Computed values

With vdW-DF3-opt1, we obtain for Ca2Li2STeF2 in P4mm a bulk modulus of 54 GPa. With PBEsol, we obtain for ordered Mg₀.₂Zn₀.₈S₀.₂Se₀.₈ in I4̄m2 an elastic Debye temperature of 274.2 K. With BEEF-vdW, we obtain for Au₇Pt in I4/mmm a density of states within about 0.2 eV of the Fermi level of 0.317 states/eV per atom. Calculations on FeAu₂In in Pmmm with PBEsol yield a density of states within about 0.4 eV of the Fermi level of 0.721 states/eV per atom, a largest spin moment on one atom of 2.598 μB, a magnetocrystalline anisotropy per volume (positive for an easy axis) of 2.097 MJ/m³, an orbital moment of the most magnetic element of 0.061 μB, a shear modulus (Hill average) of 38.89 GPa and a Young's modulus (Hill average) of 106.8 GPa.